Simulation summary

| compound | system | method | remark | result |
|---|---|---|---|---|
| SiH3CH3* → CH3* + SiH3* on iPr-amd-precovered (1.3 nm⁻²) Co/Si-terminated CoSi(100) | 1.56 nm² cell, iPr-amd: N,N'-diisopropylacetamidinate | r2SCAN+rVV10//rev-vdW-DF2 | the same calculation in rev-vdW-DF2 missed its lab check on clean surfaces' barriers; the barrier may be too high, as the path starts above the reactants' lowest state; the slab's lower magnetic state isn't used | reverse activation barrier from the separately adsorbed products 1.33 eV; energy of the transition state relative to the gas-phase reactant -0.34 eV |
| elementary step *Si2H6 → 2 *SiH3 on Mo(321) in the presence of 3.6 preadsorbed N(CH3)2 species per nm² | 1.11 nm² cell | rev-vdW-DF2 | this method missed its lab check on clean surfaces' barriers; an adsorbed state may be short-lived; the layer rearranges into a higher form than its reference, and a lower one may exist; getting through the layer probably has a higher barrier; only an estimate, as no saddle converged; the top lies below the separated reactants or products | reverse activation barrier from the separately adsorbed products 3.08 eV |
| surface reaction O2(ad) → 2 O(ad) on Rh(211) with coadsorbed acetylacetonate (acac) at 1.7 nm⁻² | 1.78 nm² cell, acac: acetylacetonate | RPBE//rev-vdW-DF2 | - | reverse activation barrier from the separately adsorbed products 2.53 eV |
| WCl* → W* + Cl* on Si-terminated tetragonal WSi2(112) with 4.8 preadsorbed I atoms per nm² | 1.24 nm² cell | r2SCAN+rVV10//rev-vdW-DF2 | the same calculation in rev-vdW-DF2 missed its lab check on clean surfaces' barriers; the surface itself rearranges; the layer rearranges into a higher form than its reference, and a lower one may exist; the saddle has no imaginary mode on a rigid slab | reverse activation barrier from the separately adsorbed products 0.34 eV |